DFT results

oxidation of the Si–Ge bond in Si(OSiH3)3-GeH3 (a cluster model of SiGe beneath its native oxide) by HO2⁻ in aqueous solution, 3 more waters included explicitly, 1 mol dm⁻³ etchant, oxidation proceeds stepwise by ωB97M-V/C-PCM//B3LYP-D4 (remark: this method missed its lab check) → free energy of the pre-reaction complex with respect to the isolated reactants at 25 °C 30.8 kJ mol⁻¹, Gibbs free energy of the intermediate (adduct) relative to the separated reactants at 25 °C -14.2 kJ mol⁻¹, free energy of the second transition state (formation of the Ge-O bond, cleavage of the Si-Ge and O-O bonds and hydrogen transfer) with respect to the isolated reactants at 25 °C 20.8 kJ mol⁻¹, G(product complex) − G(separated reactants) at 25 °C -473.6 kJ mol⁻¹
aqueous cleavage of the As-O bond of As(OH)2-OAs(OH)2 (a cluster model of the native oxide of a III-V compound of As) by H2O2 (keeping its O-O bond), microsolvated by 3 additional H2O, c(etchant) = 1 mol/L, direct path without an adduct by r2SCAN-D4/SMD//B3LYP-D4 (remark: this method missed its lab check) → free energy of the pre-reaction complex with respect to the isolated reactants at 25 °C 6.0 kJ mol⁻¹, Gibbs energy of the transition state relative to the separated reactants (As-O forms, As-O breaks and H transfer, 25 °C) 62.7 kJ/mol, G(product complex) − G(separated reactants) at 25 °C 12.9 kJ mol⁻¹